First-principles data

[rev-vdW-DF2//r²SCAN+rVV10] amorphous SiO2 with 4.1 OH per nm², reaction O-H* + Ru(PhEt)(Et-chd) → O-Ru(PhEt)(Et-chd·H)* (Ru(PhEt)(Et-chd) = (1-ethyl-1,4-cyclohexadiene)(ethylbenzene)ruthenium) at a full inhibitor layer of acetic acid (bound by AcOH + OH* → C2H3O2* + H2O; 3.4 per nm²), less one molecule per cell,, 1.45 nm² cell (remark: not checked against measurements; a spectator ligand has slipped on or left its metal; an unconfirmed saddle; crowded by its periodic images; one patch of a glass that a learned potential made; the slab has a lower form): activation energy E_a referenced to the adsorbed state = 1.69 eV